Crystal  Case  Theory  Remark  ⁷¹Ga QCC (C_Q) [MHz]  η (EFG)
a-InGaZnO4 model prepared by cooling at 270 K/ps  Ga atom (with a share of the trapped electrons; neighbours O at 1.85, 1.98, 2.02 and 2.20 Å; nearest metal In at 2.74 Å; 1.72 Å from the defect) at an O vacancy (charge 0; the missing O was bonded to 1 In, 2 Ga and 1 Zn; nearest metals In at 1.2 Å, Ga at 1.7 Å, Ga at 2.3 Å, Zn at 2.6 Å and In at 3.6 Å)  LAK on r²SCAN geometries  such values missed their lab check; a learned potential made the glass  -21.1  0.27